Computed values

ScInO3 in Pmn21 by GGA-PBEsol (remark: doubtful: the cell and its end members may not have kept one structure) => energy relative to the composition-weighted average of Sc2O3 and In2O3 in their Pnma forms 24.87 meV atom⁻¹
ScIn3O6 in Pmn21 by vdW-DF2 (remark: doubtful: the cell and its end members may not have kept one structure) => energy relative to the composition-weighted average of Sc2O3 and In2O3 in their Pnma forms 13.42 meV atom⁻¹